Q: What does r2SCAN meta-GGA give for Ta3AgAu (I4mm)?
A: The v_t (polycrystal) is 2.115 km/s and the elastic-constant Debye temperature T_D is 271.9 K.

Q: What does HSE06 hybrid DFT give for silicon at the germanium position (SiGe) in Sr2AlGeAs (P-1) (1 of 6 replaced)?
A: The unit-cell edge length a is 4.278 Å, the cell parameter along the b axis is 7.679 Å, the lattice parameter c is 9.466 Å, the average distance from the dopant site to its 2 nearest neighbors is 2.503 Å and the volume change per atom is -0.197 %.

Q: What does HSE12s give for Zr4SnPN2 (11-20) (P-6m2) (film thickness 8.3 Å)?
A: The calculated band-gap energy is 0.00 eV.

Task: estimate the r2SCAN+SOC result for a neutral molybdenum-on-vanadium antisite (Mo_{V}) (next to 4 Mo and 4 V) in V5Mo4 (I4/mmm) (27-atom cell, Mo-rich growth conditions) (remark: doubtful: it includes the strain energy of another functional's geometry).
Answer: E_form -0.37 eV

Task: estimate the r2SCAN+D3(BJ) result for NbPd2 (100) (I4/mmm) (film thickness 6.7 Å).
Answer: DOS near E_F (about ±0.2 eV) 1.148 states/eV per atom

Task: estimate the r2SCAN meta-GGA result for Rb2VCl4Br2 (I4/mmm) (remark: doubtful: the run may have ended in a false, metastable or unconverged electronic or spin state).
Answer: unit-cell edge length a 7.157 Å and lattice parameter c 10.17 Å

Q: What does LDA (VWN) give for a (100) slab of NbPt (~9 Å thick)?
A: The calculated band-gap energy is 0.00 eV.

Q: What does MS2 give for Na2Li2PbSb2 (0001) (R-3m) (film thickness 8.4 Å)?
A: The calculated lowest direct band-gap energy E_dir is 0.960 eV.

Q: What does r2SCAN+SOC give for the (311) surface of IrSn2 (Fm-3m) (3.8 Å film)?
A: The DOS near E_F (about ±0.2 eV) is 0.610 states/eV per atom.

Q: What does PET-MAD-S 1.6 (machine-learned potential) give for Mg4ScSe5 (100) (I4/mmm) (film thickness 7.7 Å)?
A: The γ_surf is 0.84 J m⁻².

Task: estimate the HSE06 hybrid DFT result for KNbO3 (P4mm).
Answer: calculated maximum bandgap in the neighbourhood of the Fermi energy 2.902 eV and calculated energy gap between occupied and unoccupied states 2.902 eV

Task: estimate the HSE06+D3(BJ) result for VSe2 (Cmce).
Answer: magnetic moment 0.33 μB/atom

Task: estimate the DFT-LDA result for the (100) surface of Fe2TlS2 (I4/mmm) (7.3 Å film).
Answer: DOS near E_F (about ±0.2 eV) 0.644 states/eV per atom

Task: estimate the PBEsol+D3(BJ) result for a (100) slab of CsHSe (≈10-Å-thick layer with the outermost Cs substituted by Tl, indices in the ordered crystal's lattice basis).
Answer: IP 4.68 eV

Q: What does DFT (PBEsol) give for germanium at the tungsten position (GeW) in monoclinic MgWO4 (1 of 8 replaced)?
A: The calculated energy gap between occupied and unoccupied states is 0.202 eV.

Task: estimate the DFT-LDA result for the (100) surface of VCr8 (I4/mmm) (17.0 Å film) (remark: doubtful: a missing or small moment may come from starting with too little spin, or none).
Answer: WF 4.14 eV